Co2CuAg4Al (P4mm) was studied in r2SCAN, where its heat of formation equals 0.16 eV per atom.
Within PBEsol, a neutral vacant Ga site (4-fold site) in Ba₂Pt₄Ga₃Sb (barium platinum gallium antimonide) (C222) (30-atom supercell) is found to have a mean density of states in a window of roughly ±0.4 eV centred on E_F of 0.470 states/eV per atom.
In substituting for Tl (site 1 of 2) in AcYTl2Se4 (P2/m) (1 in 8) was studied in r2SCAN, where its a equals 7.576 angstrom, its b lattice parameter equals 4.362 angstrom, its lattice parameter c equals 8.101 angstrom, its average distance from the impurity site to the 6 nearest atoms equals 3.274 angstrom and its per-atom volume change ΔV/V_0 equals -0.257 %.
Within HSE06, a neutral Ag vacancy (site 3 of 3) in Ag3Al5 (P4mm) (32-atom cell, Al-rich) (remark: doubtful: it includes the strain energy of another functional's geometry) is found to have a formation enthalpy of 0.55 eV.
A neutral vacant Ge site (site 5 of 12) in ordered Sn₀.₀₆₂₅Ge₀.₇₅Si₀.₁₈₇₅ (P3m1) (64-atom supercell) was studied in r2SCAN, where its average outward movement of the atoms coordinating the defect site equals -0.606 angstrom and its largest atomic shift in the host crystal equals 2.275 angstrom.
Al₂Ga₄P₃Sb₃ (Cm) was studied in HSE06, where its calculated maximum bandgap in the neighbourhood of the Fermi energy equals 1.237 eV and its calculated gap between the highest occupied and lowest unoccupied levels equals 1.237 eV.
A (101̄0) slab of As₂BiY₃ (P3̄m1) (7.2 Å thick) was studied in PBEsol, where its mean density of states in a window of roughly ±0.2 eV centred on E_F equals 0.380 states/eV per atom.
Within r²SCAN+SOC, a (100) slab of Ti₂RhSi₂ (titanium rhodium silicide) (P4/mbm) (12.2 Å thick) is found to have a surface energy γ of 2.34 J m⁻².
Within r2SCAN, Ge substituting for Al in Co2AlSi2 (P-3m1) (1 in 9) is found to have a substitutional energy of 0.99 eV.
A neutral Sn-on-Cu antisite (next to 8 Pd and 4 Sn) in intermetallic Pd₄Cu₃Sn₂ (C2/m) (36-atom supercell) was studied in PBEsol, where its mean density of states in a window of roughly ±0.4 eV centred on E_F equals 0.354 states/eV per atom.
Within rVV10, CaFAt (P4/nmm) (remark: without LO-TO splitting) is found to have a highest phonon wavenumber at q = 0 (without LO–TO splitting) of 308 cm⁻¹.
The (010) surface of Cd3SSeTe (Cc) (3.8 Å film) was studied in r²SCAN+D4, where its calculated E_g (direct) equals 2.239 eV.
Within HSE06, substitutional Ga on the Si site (site 3 of 8) in CGe₇Si₈ (Pm) (1 out of 16) is found to have a mean density of states in a window of roughly ±0.4 eV centred on E_F of 0.107 states/eV per atom.
Within PBEsol+DMFT, Ta₂MoN₃ (tantalum molybdenum nitride) (Pmc2₁) is found to have a largest lasting magnetic moment of any d shell in the paramagnetic regime of 0.189 μ_B, a max. instantaneous d moment of 1.708 μ_B and a quasiparticle mass renormalisation of 1.117.
K₂PtSeTe (C2/m) was studied in r2SCAN (remark: doubtful), where its effective mass of electrons equals 0.45 mₑ.
Within r2SCAN, a neutral O vacancy (site 1 of 2) in La2IrRhP2O2 (P-4m2) (32-atom cell) is found to have an average outward movement of the atoms coordinating the defect site of 0.154 angstrom and a largest atomic shift in the host crystal of 0.164 angstrom.
Within r2SCAN, a (110) slab of ClEuO₃Ti (C2/m) (10.7 Å thick) is found to have a magnetic moment per atom of 1.00 μB per atom.
Within r2SCAN, Ir₃NiSi₂ (iridium nickel silicide) (Pmc2₁) is found to have an a of 3.917 angstrom, a b lattice parameter of 7.470 angstrom and a lattice parameter c of 5.305 angstrom.
InGaTe₃ (indium gallium telluride) (Cmc2₁) was studied in HSEsol (remark: doubtful), where its absorption index k at 193 nm equals 2.336.
CaORu₂S₅ (Cm) was studied in PBEsol, where its theoretical density equals 4.817 g/cm^3, its nearest-neighbor distance averaged over all atoms equals 2.153 angstrom, its a equals 6.237 angstrom, its b lattice parameter equals 10.42 angstrom, its lattice parameter c equals 4.442 angstrom and its conventional unit cell angle β equals 91.96 °.
intermetallic V₄Rh₅ (I4/mmm) was studied in r2SCAN, where its volume per atom equals 13.5 Å3/atom.
Within HSE06, PdGaF6 (P-1) is found to have a mean density of states in a window of roughly ±0.4 eV centred on E_F of 0.318 states/eV per atom.
Within HISS, vanadyl trifluoride (VOF₃) (P2₁/c) is found to have a calculated E_g (direct) of 6.397 eV.
Substitutional Sn on the Ga site in GaGeNaO₄ (I4̄) (1 out of 5) was studied in HSE06 (remark: doubtful: it includes the strain energy of another functional's geometry), where its substitutional energy equals 3.04 eV.